We ran DFT (PBEsol) on a (001) thin film of Ti5O2 (t ≈ 8 Å, outermost Ti atoms replaced with Hf) and found that its work function φ is 3.10 eV.
We ran DFT (PBEsol) on the (100) surface of Ba2TbNbO6 (space group I4/m) (5.9 Å film) and found that its maximum atom-resolved spin moment is 5.708 μ_B.
When a Co_Mg center in Zr2MgN3 (space group Pnma, No. 62) (1 out of 8) is calculated with DFT (r2SCAN), the lattice parameter a is 6.398 angstrom, the unit cell dimension b is 4.529 angstrom, the c-axis lattice parameter is 9.566 angstrom, the average distance from the dopant site to its 6 nearest neighbors is 2.320 angstrom and the volume change per atom is -0.202 %.
When AuCo4Zr (space group F-43m, No. 216) is calculated with DFT (r2SCAN), the N(E) within ~0.4 eV of E_F is 0.992 states/eV per atom, the spin polarisation near the Fermi level is -55.74 % and the maximum atom-resolved spin moment is 1.819 μ_B.
When a S_Se⁰ center (site 2 of 2) in a sheet of Zr3S2Se4 (27-atom simulation cell) is calculated with rev-vdW-DF2, the ionization energy is 6.11 eV.
When Fe substituting for Ga in In3Ga2As3Sb2 (space group F222) (1 in 6) is calculated with DFT (r2SCAN), the substitution energy is 1.54 eV.
We ran optB88-vdW on a sheet of Ta3TeI7 (space group P63mc) (2 layers) (remark: doubtful: the gap is so narrow that the bands may be crossed or inverted) and found that its calculated minimum vertical band gap is 0.109 eV.
When a Vac_Ag⁰ center in Zn2AgPt3 (space group P4/mmm, No. 123) (24-atom simulation cell) is calculated with DFT (r2SCAN), the N(E) within ~0.4 eV of E_F is 0.305 states/eV per atom.
When the (110) Cr5Mo4 surface (space group I4/mmm, No. 139) (film thickness 12.6 Å) is calculated with HSEsol, the N(E) within ~0.2 eV of E_F is 0.555 states/eV per atom.
When V3NbO10 (space group Pm, No. 6) is calculated with r²SCAN+rVV10 (remark: doubtful), the effective mass of electrons is 1.91 m0.
When CaSrN4 (space group C2, No. 5) is calculated with hybrid DFT (HSE06), the N(E) within ~0.4 eV of E_F is 0.349 states/eV per atom.
We ran DFT (r2SCAN) on a neutral Pt-on-Sb antisite in LiMgPtSb (space group F-43m) (32-atom cell) and found that its average outward displacement of the defect's nearest neighbors is -0.024 angstrom and its greatest distance moved by any host atom is 0.167 angstrom.
We ran DFT (r2SCAN) on a Vac_Ba⁰ center (9-fold site) in Ti4Ba3O9 (space group R-3m, No. 166) (32-atom simulation cell) and found that its N(E) within ~0.4 eV of E_F is 0.275 states/eV per atom, its spin polarisation near the Fermi level is 76.65 %, its M_tot per cell is 5.992 μ_B and its maximum atom-resolved spin moment is 0.685 μ_B.
We ran hybrid DFT (HSE06) on the (001) surface of WMo2O6 (space group P42/mnm) (12.1 Å film) and found that its work function φ is 3.43 eV.
We ran hybrid DFT (HSE06) on the (010) surface of Li2PbGeS3Se (space group Cm) (18.4 Å film) and found that its calculated minimum vertical band gap is 3.009 eV.
We ran DFT (r2SCAN) on a Vac_Bi⁰ center in BiZrHf (space group I4mm, No. 107) (supercell size: 27 atoms, reference: pure elements) and found that its E_form is 3.16 eV.